binary-encounter-Bethe (BEB) theory on Hartree-Fock orbitals with an ωB97M-V threshold run on gaseous SbCl2(OSiMe3), name: dichloro(trimethylsiloxo)antimony (remark: not checked against measurements) finished: 100 eV total electron ionisation (EI) cross-section = 22.2 Å², 200 eV total electron ionisation (EI) cross-section = 17.3 Å², 500 eV total electron ionisation (EI) cross-section = 9.99 Å², 1000 eV total electron ionisation (EI) cross-section = 6.01 Å²
binary-encounter-Bethe (BEB) theory on G0W0 levels//ωB97X-D3(BJ) run on gaseous BCl3(OH2), name: aquatrichloroboron (remark: not checked against measurements) finished: 100 eV total electron ionisation (EI) cross-section = 14.1 Å², 200 eV total electron ionisation (EI) cross-section = 11.0 Å², 500 eV total electron ionisation (EI) cross-section = 6.36 Å², 1000 eV total electron ionisation (EI) cross-section = 3.83 Å²
binary-encounter-Bethe (BEB) theory on G0W0 levels//ωB97X-D3(BJ) run on gaseous TaCl5(C2H4), name: pentachloro(ethylene)tantalum (remark: not checked against measurements) finished: 100 eV total electron ionisation (EI) cross-section = 25.9 Å², 200 eV total electron ionisation (EI) cross-section = 20.1 Å², 500 eV total electron ionisation (EI) cross-section = 11.5 Å², 1000 eV total electron ionisation (EI) cross-section = 6.92 Å²
binary-encounter-Bethe (BEB) theory on G0W0 levels//ωB97X-D3(BJ) run on gaseous BCl2(acac), name: (acetylacetonato)dichloroborane (remark: not checked against measurements) finished: 100 eV total electron ionisation (EI) cross-section = 23.0 Å², 200 eV total electron ionisation (EI) cross-section = 18.4 Å², 500 eV total electron ionisation (EI) cross-section = 10.8 Å², 1000 eV total electron ionisation (EI) cross-section = 6.59 Å²
binary-encounter-Bethe (BEB) theory on G0W0 levels//ωB97X-D3(BJ) run on gaseous AuCl(PF3), name: chloro(trifluorophosphine)gold (remark: not checked against measurements) finished: 100 eV total electron ionisation (EI) cross-section = 15.0 Å², 200 eV total electron ionisation (EI) cross-section = 12.7 Å², 500 eV total electron ionisation (EI) cross-section = 7.87 Å², 1000 eV total electron ionisation (EI) cross-section = 4.89 Å²
binary-encounter-Bethe (BEB) theory on Hartree-Fock orbitals with an ωB97M-V threshold run on gaseous ZrCl3(dmae), name: trichloro(2-dimethylaminoethoxo)zirconium (remark: not checked against measurements) finished: 100 eV total electron ionisation (EI) cross-section = 25.0 Å², 200 eV total electron ionisation (EI) cross-section = 20.1 Å², 500 eV total electron ionisation (EI) cross-section = 11.9 Å², 1000 eV total electron ionisation (EI) cross-section = 7.20 Å²
binary-encounter-Bethe (BEB) theory on G0W0 levels//ωB97X-D3(BJ) run on gaseous SbOBr3, name: tribromooxoantimony (remark: not checked against measurements) finished: 100 eV total electron ionisation (EI) cross-section = 16.6 Å², 200 eV total electron ionisation (EI) cross-section = 12.6 Å², 500 eV total electron ionisation (EI) cross-section = 7.19 Å², 1000 eV total electron ionisation (EI) cross-section = 4.29 Å²
binary-encounter-Bethe (BEB) theory on G0W0 levels//ωB97X-D3(BJ) run on gaseous VOCl3, name: trichlorooxovanadium (remark: not checked against measurements) finished: 100 eV total electron ionisation (EI) cross-section = 14.0 Å², 200 eV total electron ionisation (EI) cross-section = 11.3 Å², 500 eV total electron ionisation (EI) cross-section = 6.72 Å², 1000 eV total electron ionisation (EI) cross-section = 4.09 Å²